B27-TiB by SCAN+rVV10 -> density of states within about 0.4 eV of the Fermi energy 0.499 states/eV per atom
CrB-type YSi by PBEsol -> density of states within about 0.4 eV of the Fermi energy 0.542 states/eV per atom